Calculations on cubic ordered In0.75Ga0.25Sb [P-43m] with r²SCAN yield a ΔE_f of -0.23 eV atom⁻¹.
Calculations on cubic Nb6IrNi [Pm-3] with MACE-MPA-0 (machine-learned potential) yield a ΔE_f of -0.26 eV atom⁻¹.
Calculations on triclinic Sn3As2Se3S3 [P1] with PET-OMat-S (machine-learned potential) yield a ΔE_f of -0.26 eV atom⁻¹.
Calculations on tetragonal Au2AgGa [P4/mmm] with r²SCAN yield a ΔE_f of -0.07 eV atom⁻¹.
Calculations on tetragonal Ti4PtAg [P4/mmm] with BEEF-vdW yield a ΔE_f of -0.33 eV atom⁻¹.
Calculations on BeCdHg3S5 [R3m] with HSE06 yield a ΔE_f of -0.44 eV atom⁻¹.
Calculations on monoclinic Rb2SrCd2O4 [C2/m] with r2SCAN+D3(BJ) (remark: doubtful: it includes the strain energy of another functional's geometry) yield a ΔE_f of -1.68 eV atom⁻¹.
Calculations on orthorhombic La3In2 [Immm] with r²SCAN yield a ΔE_f of -0.55 eV atom⁻¹.
Calculations on trigonal Sr2H3Br [P-3m1] with BLYP yield a ΔE_f of -1.02 eV atom⁻¹.
With MACE-MPA-0 (machine-learned potential), we obtain for Y2RuAgC [P4/mmm] a ΔE_f of -0.41 eV atom⁻¹.
With HSE06+D3(BJ), we obtain for rhombohedral TiMoS4 [R3m] a ΔE_f of -1.23 eV atom⁻¹.
With r2SCAN+D4, we obtain for InAl2GaAsBi3 [Pm] a ΔE_f of -0.08 eV atom⁻¹.